First-principles data

| Crystal | Symmetry | Functional | Remark | Enthalpy of formation [eV/atom] | measured |
|---|---|---|---|---|---|
| Cu3CeBi2 | P-3m1 | PET-OMat-S (machine-learned potential) | - | -0.1 | - |
| Ti6ZnAl | Pm-3 | BEEF-vdW | - | -0.2 | - |
| BaSrGaGe | Amm2 | MS-B86bl | - | -0.5 | - |
| GeGa₂O₄ | Ama2 | r²SCAN | - | -1.8 | - |
| YCr2Ga2C | P4/mmm | GGA-PBEsol | - | -0.4 | - |
| Y3PdAl3Si2 | P-62m | HSE | - | -0.9 | - |
| PbZn₂CdSe₂Te₂ | Cm | GGA-PBEsol | - | -0.4 | - |
| Li₂TlAsS₄ | I4̄2m | r2SCAN+rVV10 | doubtful: it includes the strain energy of another functional's geometry | -0.8 | - |
| Ti2PtPdSi2 | Pmn21 | MACE-MPA-0 (machine-learned potential) | - | -0.9 | - |
| SrZnInGa₂ | Imm2 | PET-OMAD-S (machine-learned potential) | - | -0.4 | - |
| Ta₂CB | P3̄m1 | SevenNet-l3i5 (machine-learned potential) | - | -0.2 | - |
| SrIn₂O₄ | P2₁/m | MACE-MPA-0 (machine-learned potential) | - | -2.1 | - |
| KN3 | R-3m | WC | - | -0.3 | KN3 (I4/mcm): formation enthalpy -0.33 kcal/mol |
| Ta3NbCr2 | P4/mmm | DFT-LDA | - | 0.0 | - |
| ZrSc₇As₄ | I4̄2m | SOGGA | - | -1.0 | - |
| YTa₂Ni₂ | I4/mmm | MACE-MPA-0 (machine-learned potential) | - | -0.1 | - |
| Ti₃Pt₃GeSi₂ | Imm2 | GGA-PBEsol | - | -1.0 | - |
| Sr4P2ClBr | P2/m | GAM | - | -1.3 | - |
| AgICl₆ | Fm3̄m | r²SCAN | - | -0.3 | - |
| AuAgSn₄ | P2/m | HSE | - | 0.0 | - |
| Mg3ZnO4 | P3m1 | GGA-PBEsol | - | -2.4 | - |
| Sn₇S₅Se₂ | R3̄m | HSE | - | -0.4 | - |
| Cs2PdS2 | Immm | GGA-PBEsol | - | -0.9 | - |
| Al₅N₂As₂Sb | R3m | rSCAN | doubtful: it includes the strain energy of another functional's geometry | -0.4 | - |